First-principles data

With LAK, we obtain for Hf3S4SeTe (P3m1, trigonal) (+1.6% isotropic strain within the (0001) plane) a density of states N(E) averaged over approximately EF ± 0.2 eV of 0.194 states/eV per atom. Calculations on Ti5Co4Al (P4/mmm, tetragonal) with PBEsol yield a density of states N(E) averaged over approximately EF ± 0.2 eV of 0.997 states/eV per atom, a spin polarization ratio near the Fermi energy of 13.23 % and a largest local spin magnetic moment μ_spin of 0.595 μ_B. With r²SCAN, we obtain for V3Ni2GeSi4 (Amm2) a density of states N(E) averaged over approximately EF ± 0.2 eV of 0.586 states/eV per atom. With LDA (VWN), we obtain for SnGe3S4 (Pmmm, orthorhombic) a density of states N(E) averaged over approximately EF ± 0.2 eV of 0.025 states/eV per atom. With r²SCAN, we obtain for W5Sn (Cmmm, orthorhombic) a density of states N(E) averaged over approximately EF ± 0.2 eV of 0.722 states/eV per atom. Calculations on Sn2SeTe (Pmn21, orthorhombic) (cell parameters taken from Ge2SeTe) with MGGAC yield a density of states N(E) averaged over approximately EF ± 0.2 eV of 0.040 states/eV per atom. Calculations on body-centered cubic molybdenum (uniaxially strained by +2.4% along [001], zero transverse strain) with r²SCAN yield a density of states N(E) averaged over approximately EF ± 0.2 eV of 0.578 states/eV per atom, a mean magnitude of the group velocity on the Fermi surface of 8.152 10⁵ m/s and a longitudinal stress in uniaxial tension (+) or compression (−) of 11.08 GPa. Calculations on ScPd2Ga4 (R-3m, rhombohedral) with r²SCAN+rVV10 yield a density of states N(E) averaged over approximately EF ± 0.2 eV of 0.313 states/eV per atom. Calculations on OsCuO3 (R-3, rhombohedral) with rVV10+U (remark: doubtful: a missing or small moment may come from starting with too little spin, or none) yield a density of states N(E) averaged over approximately EF ± 0.2 eV of 0.771 states/eV per atom. With WC, we obtain for Fe3Mo (Pm-3n, cubic) (cell parameters taken from CrFe3) a density of states N(E) averaged over approximately EF ± 0.2 eV of 0.623 states/eV per atom, a spin polarization ratio near the Fermi energy of -47.19 % and a largest local spin magnetic moment μ_spin of 1.994 μ_B. Calculations on FeCo3 (P-6m2, hexagonal) with r²SCAN yield a density of states N(E) averaged over approximately EF ± 0.2 eV of 0.835 states/eV per atom, a mean magnitude of the group velocity on the Fermi surface of 3.087 10⁵ m/s, a spin polarization ratio near the Fermi energy of -69.96 % and a largest local spin magnetic moment μ_spin of 2.787 μ_B. With OFR2, we obtain for Y2GaAl4Si (Amm2, orthorhombic) (-0.75% isotropic strain within the (001) plane) a density of states N(E) averaged over approximately EF ± 0.2 eV of 0.230 states/eV per atom. With LDA, we obtain for TiSn2S2Te2Se2 (C2/m, monoclinic) (remark: doubtful) a density of states N(E) averaged over approximately EF ± 0.2 eV of 0.301 states/eV per atom. With HSE06, we obtain for BaBiO3 (Pm-3m) a density of states N(E) averaged over approximately EF ± 0.2 eV of 0.133 states/eV per atom, a G_VRH of 65.32 GPa, an aggregate Young's modulus Y (VRH) of 166.6 GPa, an elastic constant C11 of 237.7 GPa, an elastic constant C12 of 66.64 GPa and an elastic constant C44 of 54.48 GPa. Calculations on ScSbS (P4/nmm, tetragonal) with r²SCAN yield a density of states N(E) averaged over approximately EF ± 0.2 eV of 0.101 states/eV per atom. Calculations on Ag3Cu3Sn2 (R3m) with LDA yield a density of states N(E) averaged over approximately EF ± 0.2 eV of 0.224 states/eV per atom.